Simulation summary

r²SCAN+rVV10 gives Nb3I7Br (Cm) a mean electron effective mass of 4.60 electron masses.
r²SCAN+rVV10 gives C6H8BaO10S2 (P-1) a mean electron effective mass of 27.00 electron masses.
r²SCAN+rVV10 predicts that Rb2YAcSe4 (P2/m) has a mean electron effective mass of 0.60 electron masses.
r²SCAN+rVV10 predicts that C6H2K2N2O4 (Pnma) has a mean electron effective mass of 2.10 electron masses.